| Crystal | Space group | Case | Method | Average volume per atom [Å3/atom] |
|---|---|---|---|---|
| Mn<sub>2</sub>CoFe<sub>3</sub> | #123 | at 2.5 GPa | SevenNet-l3i5 (machine-learned potential) | 10.8 |
| HfTiRh2As2 | P-4m2 | - | PET-OMAD-S (machine-learned potential) | 17.3 |
| MnPd<sub>5</sub> | #65 | - | DFT (r2SCAN) | 14.9 |
| In<sub>2</sub>Cu<sub>4</sub>TiZr | #123 | - | AM05 | 15.3 |
| CdLiCsO<sub>2</sub> | #156 | - | MS-PBEl | 17.8 |
| AgCo4Sn | F-43m | - | TM | 13.3 |
| NiVSi | #12 | - | DFT (PBEsol) | 12.0 |
| Cd<sub>2</sub>NiCo | #123 | - | DFT (r2SCAN) | 14.5 |